Within BSE on r2SCAN, PF$_3$ (phosphorus(III) fluoride) [#62] (element: P) is found to have a depth of the P K edge's first peak under the conduction band by the Bethe-Salpeter equation of 7.5 eV and a linear dichroism of the P K edge of 1.52 Mb.